crystal  system  method  remark  theoretical bandgap (counting any defect levels) [eV]
zinc blende GaN with Sr on 12.5% of the cation sites and Ti on 12.5% of the cation sites  stress-free, one quasi-random Ga36Sr6Ti6N48 cell  HSE06 on r²SCAN+rVV10 geometries  this method missed its lab check  2.32